{"compound": "NaErMg2", "space_group": "Fm-3m", "method": "r²SCAN", "V/N [A^3/atom]": 27.0}
{"compound": "K2PdSb2", "space_group": "Cmcm", "method": "r2SCAN+rVV10", "V/N [A^3/atom]": 32.0}
{"compound": "O2Sc3Se10Ta3", "space_group": "P-1", "method": "r2SCAN+rVV10", "V/N [A^3/atom]": 22.6}
{"compound": "LiBiO3", "space_group": "Pnma", "method": "r²SCAN", "V/N [A^3/atom]": 11.6}